First-principles data

GGA-PBEsol run on tetragonal Al₂SrTe₄ in #97 finished: energy of formation = -0.80 eV/atom